RPBE run on Ti3Ta2Ag2C3 [R3m], (0001) surface finished: DFT (RPBE) adsorption energy for H* = 0.44 eV, CH₃ adsorption energy (RPBE) = 1.44 eV, RPBE adsorption energy difference ΔE_H − ΔE_CH₃ = -1.00 eV